Simulation summary

Crystal & Case & Functional & Remark & Result \\
\hline
the reaction N2O* → NO* + N* on Rh(111) & - & optB88-vdW//rev-vdW-DF2 & the same calculation in rev-vdW-DF2 missed its lab check & activation energy from the adsorbed reactant 0.19 eV; E$_{TS}$ − E(gas-phase reactant) -0.38 eV \\
the reaction CH2CHCHO* → CHCHCHO* + H* on Cu(111) & - & r2SCAN+rVV10//rev-vdW-DF2 & the same calculation in rev-vdW-DF2 missed its lab check & activation energy from the adsorbed reactant 1.33 eV; E$_{TS}$ − E(gas-phase reactant) 0.02 eV \\
reaction Ru(EtCp)(dmpd)* → Ru(CH3C(CH)CHC(CH2)CH3)(EtCp)* + H* on Ru(10-15) & dmpd: 2,4-dimethylpentadienyl & RPBE//rev-vdW-DF2 & - & activation energy from the adsorbed reactant 0.37 eV; E$_{TS}$ − E(gas-phase reactant) -1.17 eV \\
N loss from CH$_{3}$C(CH$_{2}$)N* to give CH$_{3}$CCH$_{2}$* and N* on N-terminated ε-TaN(10$\bar{1}$1) & - & rev-vdW-DF2 & this method missed its lab check & activation energy from the adsorbed reactant 1.61 eV \\
decomposition of surface-bound MoF$_{6}$ to surface-bound MoF$_{5}$ and F on Mo(110) with 10.7 coadsorbed NH per nm² & 1.12 nm² of surface per periodic cell & optB88-vdW//rev-vdW-DF2 & the same calculation in rev-vdW-DF2 missed its lab check on clean surfaces' barriers; DFT didn't follow the whole path & activation energy from the adsorbed reactant 0.84 eV \\
dissociation of adsorbed CH$_{3}$CHCH into adsorbed CH$_{3}$CCH and H on the N/Ti-terminated TiN(100) surface & - & r2SCAN+rVV10//rev-vdW-DF2 & the same calculation in rev-vdW-DF2 missed its lab check & activation energy from the adsorbed reactant 1.68 eV \\
the reaction SiI4* → SiI3* + I* on Ni-terminated δ-Ni2Si(100) (axes b < a < c) & - & RPBE//rev-vdW-DF2 & the saddle has no imaginary mode on a rigid slab; the barrier may be too low, as DFT didn't follow the whole path; it probably has a faster way to split; the saddle is mainly another motion than the bond's breaking & activation energy from the adsorbed reactant 0.02 eV; E$_{TS}$ − E(gas-phase reactant) -0.61 eV \\
decomposition of surface-bound CH$_{3}$CH$_{2}$OH to surface-bound CH$_{2}$CH$_{2}$OH and hydrogen adatom on Ni(111) & - & optB88-vdW//rev-vdW-DF2 & the same calculation in rev-vdW-DF2 missed its lab check & activation energy from the adsorbed reactant 0.87 eV; E$_{TS}$ − E(gas-phase reactant) 0.14 eV \\
the reaction Al(N(CH3)2)2(acac)* → Al(N(CH3)2)2* + acac* on Al/Ni-terminated NiAl(110) & acac: acetylacetonate & RPBE//rev-vdW-DF2 & the saddle has no imaginary mode on a rigid slab; the barrier may be too low, as DFT didn't follow the whole path; the saddle is mainly another motion than the bond's breaking & activation energy from the adsorbed reactant 1.32 eV; E$_{TS}$ − E(gas-phase reactant) 1.24 eV \\
SiH$_{4}$* → SiH$_{3}$* + H* on the Si-terminated tetragonal MoSi$_{2}$(112) surface & - & optB88-vdW//rev-vdW-DF2 & the same calculation in rev-vdW-DF2 missed its lab check & activation energy from the adsorbed reactant 0.55 eV; E$_{TS}$ − E(gas-phase reactant) 0.28 eV \\
the reaction CCHCHCHC* → CHCHC* + CHC* on Si-terminated TaSi2(10-12) & - & optB88-vdW//rev-vdW-DF2 & the same calculation in rev-vdW-DF2 missed its lab check; the surface itself rearranges & activation energy from the adsorbed reactant 0.84 eV \\
the reaction Al(N(CH3)2)(EtCp)* → Al(EtCp)* + N(CH3)2* on Al/Co-terminated CoAl(110) & - & optB88-vdW//rev-vdW-DF2 & the same calculation in rev-vdW-DF2 missed its lab check & activation energy from the adsorbed reactant 0.72 eV \\
reaction Ti(CH3)* → Ti* + CH3* on Si-terminated C49-TiSi2(021) (axes a < c < b) & - & r2SCAN+rVV10//rev-vdW-DF2 & the same calculation in rev-vdW-DF2 missed its lab check & activation energy from the adsorbed reactant 1.23 eV \\
reaction chain-C6* → 2 CCC* on Ni/Si-terminated NiSi(111) & chain-C6: a chain of bare carbon atoms & RPBE//rev-vdW-DF2 & the surface itself rearranges; the barrier may be too low, as DFT didn't follow the whole path & activation energy from the adsorbed reactant 1.53 eV \\
decomposition of surface-bound C$_{2}$H$_{4}$ to surface-bound CH$_{2}$CH and hydrogen adatom on Pt(111) & - & RPBE//rev-vdW-DF2 & - & activation energy from the adsorbed reactant 0.86 eV; E$_{TS}$ − E(gas-phase reactant) 0.15 eV \\
reaction Ir(CH3C(O)CHC(CH2)O)(CO)2* → Ir(CO)2* + CH3C(O)CHC(CH2)O* on Si-terminated IrSi(011) (axes b < a < c) & - & rev-vdW-DF2 & this method missed its lab check; a bond is so stretched that an adsorbate may be little more than its pieces & activation energy from the adsorbed reactant 0.48 eV \\